First-principles data

the gas-phase dissociative ionization e⁻ + TeH(NCO) → TeH⁺ + NCO + 2 e⁻ | r²SCAN-D4//ωB97X-D3(BJ) (remark: not checked against measurements) | thermodynamic threshold (T = 0 K) 11.37 eV
CNH* dissociation into NH* and C* on Ir(111) | r²SCAN+rVV10//rev-vdW-DF2 (remark: the same calculation in rev-vdW-DF2 missed its lab check) | E$_{a}$ from the adsorbed reactant 1.74 eV
an antiparallel bilayer of SnSe2 in AbC AcB stacking, sites lettered from the bottom, anions in capitals | optB86b-vdW (remark: not checked against measurements) | valence band maximum with respect to the top-surface vacuum level -6.027 eV | CBM energy referenced to the top-surface vacuum level -5.477 eV
a-Al$_{2}$O$_{3}$ (7.2 OH/nm²), Cl atom (in Cl3Hf; bonded to Hf; Cl-Hf 2.42 Å) of the adsorbed product of the step O-H* + HfCl4 → O-HfCl3* + HCl, surface coverage 0.90 nm⁻² | PBEsol ΔSCF on r²SCAN+rVV10 geometries (remark: not checked against measurements; one small patch, and a learned potential made the glass; the surface is metastable, as it has a lower form; the product may have lower forms) | Cl 2p3/2 binding energy shift relative to Cl bonded to Hf in gas-phase HfCl$_{4}$ -2.45 eV
*PH$_{2}$ → *PH + *H over Co(0001) | RPBE//rev-vdW-DF2 (remark: not checked against measurements) | reaction energy with each species adsorbed separately -0.45 eV
Pb$_{2}$ZrTiO$_{6}$ (PZT 50/50) (space group R3m, #160), Ru on the Pb site (Ru$_\text{Pb}$), Wyckoff 3a site, 9-fold coordinated by O, mean neighbour distance 2.77 Å | DD-RSH-CAM (remark: this charge state isn't settled) | closest ruthenium–oxygen distance, charge state +5 1.59 Å | displacement of Ru from the lattice site in charge state +5 1.00 Å | closest ruthenium–oxygen distance, charge state +4 1.58 Å | displacement of Ru from the lattice site in charge state +4 1.00 Å | closest ruthenium–oxygen distance, charge state +1 1.94 Å | displacement of Ru from the lattice site in charge state +1 1.32 Å
Mn at the Σ9 (114)[1-10] symmetric tilt grain boundary in bcc Mo, solute coverage 1.19 atoms/nm² | RPBE (remark: the same calculation in r2SCAN missed its lab check) | ΔE$_{seg}$ of the lowest-energy segregation site vs. the most stable bulk Mo site (negative = favourable) -0.82 eV
Mo(NH)(OH)Cl$_{2}$ adsorbate on the mixed molybdenum/nitrogen termination of beta-Mo$_{2}$N(001) | rev-vdW-DF2 (remark: the program warned about an electronic state) | sum of net atomic Bader charges over the adsorbate -1.24 e | ΔΦ upon adsorption (1 adsorbate per 1.08 nm²) -0.11 eV | highest harmonic wavenumber of the adsorbate 3587 1/cm
Na$_{3}$B$_{20}$ (space group Cmmm, #65), r²SCAN geometry, c < a < b setting | r²SCAN + Boltzmann transport with a constant mean free path (remark: this method missed its lab check; a component's sign depends on the scattering that is assumed; so anisotropic that a polycrystal's value can lie far from the mean) | initial slope dρ_H/dB of the ordinary Hall resistivity for B ∥ a at 295 K (negative if electron-like) 35.0 ×10⁻¹⁰ m³/C | ordinary R$_{H}$ (B ∥ b, B → 0, 295 K) 9.71 ×10⁻¹⁰ m³/C | low-field ordinary Hall coeff. (295 K, B ∥ c, n-type negative) -1.19 ×10⁻¹⁰ m³/C | low-field ordinary Hall constant at 295 K, averaged over field directions (positive if hole-like) 14.5 ×10⁻¹⁰ m³/C
pristine GaN(10-10), C atom (in CH3; bonded to 3 H, and to Ga of the surface) of reacted SiMe3(NMe2) (split into C4H12NSi (on Ga and N) and CH3 (on Ga)), surface coverage 1.01 nm⁻² | HSE06 ΔSCF on r²SCAN+rVV10 geometries (remark: its lab check passed, but had no case like this; other products may be lower) | C 1s core-level binding energy (CLBE, from the surface's pre-adsorption vacuum level, aligned to one measured peak) 288.57 eV
TiC (titanium carbide) (space group Fm-3m, #225), vacancy-mediated migration of Ag, substituting for Ti, as a complex with a vacant Ti site | optB86b-vdW on r²SCAN geometries (remark: the same calculation in r2SCAN missed its lab check; a lower path may be missing) | E$_{a}$ for diffusion at constant c$_{v}$ 3.67 eV
Ge–Ge bond scission in the Ge model cluster GeF$_{3}$–GeH$_{3}$ by F⁻(aq), 3 added explicit waters, c(etchant) = 1 mol/L, along the associative path | PBE0-D3(BJ)/SMD//B3LYP-D4 (remark: this method missed its lab check; no saddle was found, so a constrained structure stands in for it; in ωB97M-V/SMD it lies below a neighboring minimum, so is no barrier from that side) | activation free energy from the separated reactants to the first transition state (Ge–F bond formation) at 25 °C 35.6 kJ mol⁻¹